At the PBEsol on HSE06 geometries level, H in an interstitial position adjacent to a N-for-O substitution (H<sub>i</sub>–N<sub>O</sub>) in m-ZrO<sub>2</sub> (charge -1, spin 1/2, on the O site with 3 Zr at a mean 2.09 Å, about C1 symmetry, nucleus: Zr with 7 O at 2.09 to 2.27 Å, 3.3 Å from the atom with the most spin) (remark: hardly checked against measurements for such a metal; this charge is never the stable one; much of the isotropic part may be the PAW potential's error; the isotropic part is numerically unsure by about 3 MHz; the orbital term is left out, and may be large; the isotropic part lacks core polarization) shows an a<sub>iso</sub>(⁹¹Zr) of 22.3 MHz.
According to DD-PBE0 on HSE06 geometries, a zirconium–oxygen divacancy (VZr–VO) in ordered Hf<sub>0.5</sub>Zr<sub>0.5</sub>O<sub>2</sub> [Pc] (polar orthorhombic phase, Hf and Zr in alternate (001) planes, charge -3, spin 1/2, on the O site with 1 Hf and 2 Zr at a mean 2.11 Å, about C1 symmetry, nucleus: Zr with 6 O at 2.00 to 2.28 Å, with the most spin) (remark: the isotropic part is numerically unsure by about 3 MHz; the isotropic part lacks core polarization) has an a<sub>iso</sub>(⁹¹Zr) of -75.3 MHz.